Compound & Space group & System & Theory & Remark & Calculated band gap [eV] \\
\hline
SnPbSSe(11-20) slab & P3m1 & 8.1 Å thick film & LDA & doubtful: the cells may differ in a second way, such as a distortion that only some of them made, so their differences needn't come from the stated change & 0.57 \\
ordered In0.5Ga0.5Se & R3m & freestanding sheet, 2-layer-thick film & PBE+D3(BJ) & - & 1.06 \\